Calculated properties

compound; case; functional; remark; result
4H-SiC (P63mc) with As on 0.781% of the Si sites (3.8×10²⁰ cm⁻³); periodic array of neutral dopants, site beside 4 C (quasi-cubic), at the undoped r2SCAN lattice, site symmetry 3m; r2SCAN; "not checked against measurements; another form is close in energy, and other methods may prefer it"; "mean nearest-neighbor distance of As 1.927 Å; shortest nearest-neighbor distance of As 1.927 Å; longest nearest-neighbor distance of As 1.928 Å; displacement of As from the lattice site 0.01 Å; mean nearest-neighbor distance of the replaced atom in the undoped host 1.885 Å; mean linear lattice strain if the cell were freed 0.035 %"
2H-MoSe2 (space group P63/mmc) with As replacing 2.08% of the Se atoms (6.7×10²⁰ cm⁻³); bulk layered crystal, periodic array of neutral dopants, at the undoped r2SCAN+rVV10 lattice, site symmetry 3m; r²SCAN+rVV10; not checked against measurements; "mean nearest-neighbor distance of As 2.534 Å; displacement of As from the lattice site 0.02 Å; mean nearest-neighbor distance of the replaced atom in the undoped host 2.530 Å"
SnO2 (P42/mnm) doped on the Sn site at an atomic ratio As/(As+Sn) of 4.17% (1.1×10²¹ cm⁻³); periodic array of neutral dopants, at the undoped r2SCAN lattice, site symmetry mmm; r2SCAN; not checked against measurements; "mean nearest-neighbor distance of As 1.913 Å; shortest nearest-neighbor distance of As 1.910 Å; longest nearest-neighbor distance of As 1.919 Å; displacement of As from the lattice site 0.00 Å; mean nearest-neighbor distance of the replaced atom in the undoped host 2.064 Å"
2H-WSe2 (space group P63/mmc) with As replacing 2.08% of the Se atoms (6.7×10²⁰ cm⁻³); bulk layered crystal, periodic array of neutral dopants, at the undoped r2SCAN+rVV10 lattice, site symmetry 3m; r²SCAN+rVV10; not checked against measurements; "mean nearest-neighbor distance of As 2.540 Å; displacement of As from the lattice site 0.04 Å; mean nearest-neighbor distance of the replaced atom in the undoped host 2.533 Å"